Calculated properties

Task: estimate the PBE0-D3(BJ)//ωB97X-D3(BJ) result for the gas-phase dissociative ionization e⁻ + Si(NMe2)3(NEtMe) → Si(NMe2)2(NEtMe) + NMe2⁺ + 2 e⁻ (remark: not checked against measurements; a ground state's spin is unsure; the ion is taken intact, though it has a lower isomer).
Answer: thermochemical threshold energy at 0 K 12.69 eV

Q: What does PBE0-D3(BJ)//ωB97X-D3(BJ) give for the gas-phase dissociative ionization e⁻ + CH2FI → CH2I⁺ + F + 2 e⁻?
A: The thermochemical threshold energy at 0 K is 12.97 eV.